Simulation summary

## Si-terminated NiSi2(111) with an adlayer of NO, simulation cell of 1.15 nm² in the surface plane
RPBE//rev-vdW-DF2 results
remark: not checked against measurements; the surface itself rearranges; lies above a mixture of thinner and denser layers in rev-vdW-DF2
mean adsorption energy per adsorbate (negative if bound) (3.5 per nm²): -0.98 eV
mean adsorption energy per adsorbate (negative if bound) (5.2 per nm²): -1.16 eV

## adsorbed AlCl on the (110) surface of tungsten, simulation cell of 1.14 nm² in the surface plane
rev-vdW-DF2 results
remark: not checked against measurements; at best metastable in rev-vdW-DF2; a forced packing, past saturation
mean adsorption energy per adsorbate (negative if bound) (14.1 per nm²): -1.96 eV